1T-TiTe2 in P-3m1 by LAK => DOS within ~0.2 eV of EF 0.385 states/eV per atom, mean magnitude of the group velocity on the Fermi surface 4.474 10⁵ m/s